Simulation summary

| Compound | Space group | System | Theory | Mean outward shift of the defect site's first shell of neighbours [Å] | Largest shift of a host atom [Å] |
|---|---|---|---|---|---|
| As2BaLi2 | I4/mmm | point defect Li_As×, 45-site supercell | r2SCAN | 0.115 | 0.161 |
| Ti4NbCN4 | R-3m | neutral Ti vacancy (next to 3 C and 3 N), 40-atom cell | r2SCAN | 0.078 | 0.111 |
| CdF8Mg3 | Cmmm | point defect Va_F× (next to 3 Mg), 24-site supercell | PBEsol | 0.264 | 0.293 |
| CoFe4Ge2 | R-3m | point defect Ge_Fe× (next to 1 Co, 9 Fe and 4 Ge), 28-site supercell | r2SCAN | 0.025 | 0.283 |
| SrIrNiZn | R3m | neutral Sr vacancy, 32-atom cell | r2SCAN | -0.045 | 1.028 |
| AgGaTe2 (silver gallium ditelluride) | R3m | point defect Te_Ga×, 28-site supercell | r2SCAN | 0.315 | 0.621 |
| C2TaZr | P3m1 | point defect Va_Zr× (site 3 of 3), 36-site supercell | r2SCAN | 0.107 | 0.116 |
| ScHf2NbO8 | I-4 | neutral Hf vacancy (4-fold site), 24-atom cell | r2SCAN | 0.105 | 0.192 |